Computed values

TiV2Ru (Immm)
functional: GGA-PBEsol
E_f: -0.4 eV/atom